Mg$_{2}$NiAg(110) surface [#225], film thickness 8.9 Å
functional: LDA
electronic density of states near the Fermi level (within about 0.2 eV): 0.445 states/eV per atom

HfGe$_{2}$BiO$_{8}$, slab model of the (100) surface, ~10 Å thick
functional: vdW-DF2
electronic density of states near the Fermi level (within about 0.2 eV): 0.211 states/eV per atom

Sc$_{2}$BiO$_{2}$ [#139]
functional: LDA
electronic density of states near the Fermi level (within about 0.2 eV): 0.119 states/eV per atom

Nb$_{2}$PdSi$_{2}$(100) surface [#127], film thickness 19.1 Å
functional: r²SCAN
electronic density of states near the Fermi level (within about 0.2 eV): 0.671 states/eV per atom

CaYSeS(11$\bar{2}$0) surface [#160], film thickness 9.9 Å
functional: TM
electronic density of states near the Fermi level (within about 0.2 eV): 0.554 states/eV per atom

B19 TiPt [Pmma], (110) surface, 8.2 Å film
functional: HSE06
electronic density of states near the Fermi level (within about 0.2 eV): 0.446 states/eV per atom

BaCuO$_{2}$ (barium cuprate) [#152], (10$\bar{1}$0) surface plane, film thickness 11.4 Å
functional: r²SCAN
electronic density of states near the Fermi level (within about 0.2 eV): 0.444 states/eV per atom

La3Au2Si4 [C2/m], (010) surface, 6.4 Å film
functional: PBEsol
electronic density of states near the Fermi level (within about 0.2 eV): 0.683 states/eV per atom

Pt$_{5}$Cu$_{2}$Ga(100) surface [#55], film thickness 8.1 Å
functional: HISS
electronic density of states near the Fermi level (within about 0.2 eV): 0.506 states/eV per atom

Ta$_{3}$AsP$_{2}$(11$\bar{2}$0) surface [#187], film thickness 6.6 Å
functional: r²SCAN+SOC
electronic density of states near the Fermi level (within about 0.2 eV): 0.143 states/eV per atom

Y3Pt2Si3 [Cmcm], (110) surface, 7.8 Å film
functional: PBEsol
electronic density of states near the Fermi level (within about 0.2 eV): 0.709 states/eV per atom

Hf4NbC2N3 [I4mm]
functional: optPBE-vdW
electronic density of states near the Fermi level (within about 0.2 eV): 0.329 states/eV per atom

TaMo$_{3}$S$_{4}$Se$_{4}$ [#6], isolated sheet, 2 layers thick
functional: BEEF-vdW
electronic density of states near the Fermi level (within about 0.2 eV): 0.319 states/eV per atom

NbO (niobium monoxide) [#221], (110) surface plane, film thickness 9.9 Å
functional: optB88-vdW
electronic density of states near the Fermi level (within about 0.2 eV): 0.617 states/eV per atom

HfZr$_{4}$C$_{4}$N(110) surface [#139], film thickness 7.0 Å
functional: HSEsol
electronic density of states near the Fermi level (within about 0.2 eV): 0.154 states/eV per atom

ZrPd$_{4}$Zn$_{5}$(110) surface [#123], film thickness 4.3 Å
functional: BEEF-vdW
remark: doubtful
electronic density of states near the Fermi level (within about 0.2 eV): 0.625 states/eV per atom

Sr$_{4}$Pt$_{2}$Au(0001) surface [#166], film thickness 8.5 Å
functional: HSE06
electronic density of states near the Fermi level (within about 0.2 eV): 0.395 states/eV per atom

HgSnBi$_{2}$(11$\bar{2}$0) surface [#166], film thickness 6.6 Å
functional: PBEsol
remark: doubtful
electronic density of states near the Fermi level (within about 0.2 eV): 0.422 states/eV per atom

Ta$_{7}$Se$_{12}$ [#12], isolated sheet, number of layers: 1
functional: r²SCAN+D3(BJ)
electronic density of states near the Fermi level (within about 0.2 eV): 0.446 states/eV per atom

Co$_{3}$Pt$_{3}$Ni$_{2}$ [#71]
functional: PBEsol
electronic density of states near the Fermi level (within about 0.2 eV): 1.210 states/eV per atom
spin polarisation near the Fermi level: -69.06 %
polycrystalline shear modulus in the Voigt-Reuss-Hill approximation: 112.2 GPa
E$_{Hill}$: 292.1 GPa
largest atomic spin magnetic moment: 1.863 μ_B
VRH Poisson's ratio: 0.302

RhAl$_{8}$(100) surface [#139], film thickness 8.4 Å
functional: PBEsol
electronic density of states near the Fermi level (within about 0.2 eV): 0.393 states/eV per atom

BaPtZn$_{3}$(010) surface [#36], film thickness 18.0 Å
functional: HSE06
electronic density of states near the Fermi level (within about 0.2 eV): 0.406 states/eV per atom

Pu [Fddd], (010) surface, 9.7 Å film
functional: HSE06
electronic density of states near the Fermi level (within about 0.2 eV): 1.182 states/eV per atom

PdAuAgCu [P4mm], (110) surface, 6.1 Å film
functional: PBEsol
remark: doubtful
electronic density of states near the Fermi level (within about 0.2 eV): 0.342 states/eV per atom

Fe$_{2}$Al(101) surface [#139], film thickness 13.6 Å
functional: N12
electronic density of states near the Fermi level (within about 0.2 eV): 0.786 states/eV per atom
spin polarisation near the Fermi level: -33.17 %
largest atomic spin magnetic moment: 2.500 μ_B

MnIr$_{2}$Ni$_{6}$(001) surface [#2], film thickness 10.8 Å
functional: HSE06
remark: not the ground state
electronic density of states near the Fermi level (within about 0.2 eV): 0.315 states/eV per atom
spin polarisation near the Fermi level: -1.85 %
largest atomic spin magnetic moment: 3.868 μ_B

Ca4Pt3Ag [R-3m], (10-10) surface, 7.1 Å film
functional: r²SCAN+SOC
electronic density of states near the Fermi level (within about 0.2 eV): 0.304 states/eV per atom

Li$_{2}$BaMg$_{2}$Si$_{2}$ [#166]
functional: LDA
electronic density of states near the Fermi level (within about 0.2 eV): 0.140 states/eV per atom

Ca$_{4}$ZnAl(110) surface [#123], film thickness 5.2 Å
functional: WC
remark: doubtful
electronic density of states near the Fermi level (within about 0.2 eV): 0.923 states/eV per atom

AgIn$_{4}$(100) surface [#87], film thickness 6.9 Å
functional: HISS
remark: doubtful
electronic density of states near the Fermi level (within about 0.2 eV): 0.391 states/eV per atom

TiNiCu2 [P4/nmm], (001) surface, 10.4 Å film
functional: TM
electronic density of states near the Fermi level (within about 0.2 eV): 0.708 states/eV per atom

Zr$_{2}$TiCu(110) surface [#123], film thickness 6.5 Å
functional: r²SCAN+D3(BJ)-ATM
electronic density of states near the Fermi level (within about 0.2 eV): 1.374 states/eV per atom